PBEsol ΔSCF on r2SCAN+rVV10 geometries run on bare cubic TaN(100), distorted, C atom (bonded to H and 2 C, and to Ta of the surface; C-C 1.49 Å, C-surface Ta 2.32 Å) of intact adsorbed pyridine, coverage 0.65 per nm² (remark: not checked against measurements; the thin slab distorts; the surface is metastable, as it has a lower form; the slab is probably too thin, so it may be 0.4 eV off) finished: core-level C 1s binding-energy shift (relative to C bonded to H and 2 C in gaseous pyridine, 1.39 and 1.39 Å from its heavy neighbours, after adding the adsorbate-free surface's work function) = -3.26 eV
rev-vdW-DF2//r2SCAN+rVV10 run on clean p(2×2) Ge(100) with tilted (buckled) surface dimers and adsorbed SF4, coverage 0.78 per nm², reacted: split into SF2 (on Ge) and 2 × F (on Ge), 2 S-F bonds opened (remark: the same calculation in r2SCAN+rVV10 missed its lab check; other products may be lower) finished: reactive adsorption energy from the gas (negative if exothermic) = -2.78 eV
r2SCAN+rVV10 run on AlHMe2 adsorbed on fluorinated monoclinic HfO2(-111), with 18.3 F per nm², coverage 0.76 per nm², intact (remark: the surface is metastable, as it has a lower form; at best metastable, as a reacted form is lower in r2SCAN+rVV10; a bond of the surface opens) finished: length of the shortest adsorbate-to-surface H-Hf bond = 1.95 Å, length of the shortest adsorbate-to-surface Al-F bond = 1.86 Å, largest Al-H bond length change, adsorbed minus free molecule = 0.111 Å, largest Al-C bond length change, adsorbed minus free molecule = -0.012 Å
rev-vdW-DF2 run on reaction 12 Mo(s) + chd(g) → 6 Mo2C(s) + 4 H2(g), chd: 1,3-cyclohexadiene (remark: not checked against measurements) finished: electronic energy of reaction = -3.73 eV, free energy of reaction, ΔG_r, at 200 °C and a partial pressure of 1 bar for each gas = -6.25 eV, free energy of reaction, ΔG_r, at 300 °C and a partial pressure of 1 bar for each gas = -6.57 eV, free energy of reaction, ΔG_r, at 400 °C and a partial pressure of 1 bar for each gas = -6.91 eV
r2SCAN-D4//ωB97X-D3(BJ) run on gas-phase dissociation FeCpH(CO) → FeCpH + CO (remark: not checked against measurements) finished: ΔE_diss(0 K) = 1.59 eV
ωB97M-V//r2SCAN+rVV10 run on InMe3 adsorbed on bare α-Al2O3(0001), coverage 0.73 per nm², reacted: split into InCH3 (on O) and 2 × CH3 (on Al), 2 In-C bonds opened (remark: not checked against measurements; other products may be lower) finished: reactive adsorption energy from the gas (negative if exothermic) = -3.17 eV
HSE06-D3(BJ)//r2SCAN+rVV10 run on (110) MgF2, reaction Mg* + 2 F* + CH4(g) → Mg vacancy + MgF(CH3)(g) + HF(g) at a top Mg atom (originally bonded to 5 F), 1.58 nm² supercell (remark: r2SCAN+rVV10 missed its lab check on which materials etch) finished: overall reaction energy, normalized per atom removed = 7.86 eV
r2SCAN+rVV10 run on clean Si(111)-2×2 with adatoms, band of the antisymmetric Sn-H stretch of SnH3 bonded to Si (2 modes per cell) at the reacting site after the step SnH4(g) → SnH3* + H* (at an adatom and the nearest rest atom (bare Si and bare Si)), 1.5 nm² cell (remark: the product may have lower forms) finished: intensity-weighted mean harmonic frequency = 1905 cm^-1, ν_anh (Morse estimate) = 1840 cm^-1, harmonic vibrational frequency upon H-to-D isotopic substitution = 1354 cm^-1